B2 SiRu (cell parameters taken from AlRu) was studied in PET-OMat-S (machine-learned potential) (remark: without LO-TO splitting), where its maximum zone-center phonon frequency (no LO-TO splitting) equals 168 cm^-1.
L12 Ni3Fe (Pm-3m) was studied in EAM (force field) (remark: without LO-TO splitting), where its maximum zone-center phonon frequency (no LO-TO splitting) equals 436 cm^-1.
zinc-blende manganese mononitride ((110) biaxial strain, ε = +1%) was studied in r2SCAN meta-GGA (remark: without LO-TO splitting), where its maximum zone-center phonon frequency (no LO-TO splitting) equals 561 cm^-1.
ZrSi5Ge6 (C2) was studied in DFT (PBEsol) (remark: without LO-TO splitting), where its maximum zone-center phonon frequency (no LO-TO splitting) equals 387 cm^-1.